First-principles data

thallium copper indium chloride (Tl2CuInCl6) (P-3m1) by PBE (remark: doubtful) → reciprocal of the direction-averaged inverse hole effective mass 5.680 m_0
LiInO2 (I41/amd), -3% biaxial strain in the (001) plane by r2SCAN+rVV10 → reciprocal of the direction-averaged inverse hole effective mass 0.858 m_0, strain-induced change in total energy 17.07 meV per atom, mean in-plane stress σ∥ (positive = tensile) -8.268 GPa
In2Si2O7 (C2/m), at 5 GPa by PBE (remark: doubtful) → reciprocal of the direction-averaged inverse hole effective mass 2.053 m_0
alpha-Cs3Sb2Cl9 (P321), at 6 GPa by PBEsol → reciprocal of the direction-averaged inverse hole effective mass 0.785 m_0
Li4TiCO6 (C2), -1% biaxial strain in the (001) plane by PBEsol → reciprocal of the direction-averaged inverse hole effective mass 2.019 m_0, strain-induced change in total energy 0.783 meV per atom, mean in-plane stress σ∥ (positive = tensile) -1.284 GPa
YAlN2 (P3m1) by PBE → reciprocal of the direction-averaged inverse hole effective mass 1.992 m_0
K2InBO4 (F-43m) by r2SCAN+SOC (remark: doubtful) → reciprocal of the direction-averaged inverse hole effective mass 2.503 m_0
ScGaN2 (R-3m) by PBEsol → reciprocal of the direction-averaged inverse hole effective mass 0.603 m_0
Ge3SiO8 (C2/m), +2% uniaxial strain along [001] by r2SCAN → reciprocal of the direction-averaged inverse hole effective mass 1.349 m_0, strain-induced change in total energy 2.599 meV per atom, longitudinal stress in uniaxial tension (+) or compression (−) 4.930 GPa
InSi2SbO8 (I-4m2) by PBEsol → reciprocal of the direction-averaged inverse hole effective mass 2.439 m_0
BaAl2B2O7 (R32) by r2SCAN (remark: doubtful) → reciprocal of the direction-averaged inverse hole effective mass 4.670 m_0
cesium niobium tungsten oxide (CsNbWO6) (Imma) by r2SCAN → reciprocal of the direction-averaged inverse hole effective mass 1.584 m_0
α-Fe2O3 (R-3c) by r2SCAN (remark: doubtful: the run may have ended in a false, metastable or unconverged electronic or spin state) → reciprocal of the direction-averaged inverse hole effective mass 1.556 m_0, maximum site-projected spin moment 4.000 μ_B [observed: ordered moment = 4.9 μB (α, for Fe, 4.2 K)]
titanium bromide (TiBr2), ultrathin sheet, +2.4% uniaxial strain along a shortest lattice vector by r2SCAN (remark: doubtful: the gap is so narrow that the bands may be inverted) → reciprocal of the direction-averaged inverse hole effective mass 2.374 m_0
Cu2ScAlO4 (C2/m), +1% uniaxial strain along [010], other dimensions held by PBEsol (remark: doubtful) → reciprocal of the direction-averaged inverse hole effective mass 5.128 m_0
SiGe5N8 (Pm), -1% biaxial strain in the (010) plane by PBEsol (remark: doubtful) → reciprocal of the direction-averaged inverse hole effective mass 1.716 m_0, strain-induced change in total energy 3.412 meV per atom